Simulation summary

When a neutral Fe atom interacting with a neutral Ta atom in vacuum (lowest electronic state found, relative to the separate atoms) is calculated with scalar-relativistic PBE0 (remark: not checked against measurements; lacks spin-orbit coupling, which matters here), the interaction energy (1 Å apart) is 120.2 eV, the interaction energy (1.1 Å apart) is 68.98 eV, the interaction energy (1.2 Å apart) is 38.77 eV, the interaction energy (1.3 Å apart) is 20.81 eV, the interaction energy (1.4 Å apart) is 10.40 eV and the interaction energy (1.5 Å apart) is 4.585 eV.
We ran CCSD(T)//ωB97X-D3(BJ) on the gas-phase dissociative ionization e⁻ + GaH2(OiPr) → GaH(OiPr)⁺ + H + 2 e⁻ (remark: not checked against measurements) and found that its thermochemical threshold energy at 0 K is 10.21 eV.
We ran r2SCAN-D4/SMD//B3LYP-D4 with no outer waters on the aqueous conversion of [As(HO2)3(OH)3]⁻ (octahedral, singlet, ligand bound by 3 O, protonated at O ×3) to [AsO(HO2)3(OH)]⁻ (trigonal bipyramidal, singlet, ligand bound by 3 O, protonated at O ×3) (balanced by liquid water; ligand, in any protonation state: peroxide) (remark: not checked against measurements) and found that its standard Gibbs energy change at 25 °C is 9.5 kJ/mol.
When an O atom (bonded to 2 Ga and 1 Zn; 3.63 Å from the defect) at an O vacancy holding two H (charge +2; as one H on metal and a hydroxyl; the missing O was bonded to 2 In and 1 Ga; nearest metals Ga at 1.9 Å, In at 2.1 Å, In at 2.2 Å, Ga at 3.2 Å and Ga at 3.2 Å) in a-InGaZnO (In:Ga:Zn = 1:3:2) is calculated with HSE06 on r2SCAN geometries (remark: such values missed their lab check; a learned potential made the glass), the quadrupole coupling C_Q of ¹⁷O is 4.23 MHz.